First-principles data

compound	symmetry	system	method	S at carrier concentration 1e+18 cm⁻³ and T = 300 K [μV/K]	S at carrier concentration 1e+19 cm⁻³ and T = 300 K [μV/K]	S at carrier concentration 1e+20 cm⁻³ and T = 300 K [μV/K]	S at carrier concentration 1e+21 cm⁻³ and T = 300 K [μV/K]
GaMoO₄F	No. 129	free holes	r²SCAN + spin-orbit coupling	606	408	218	86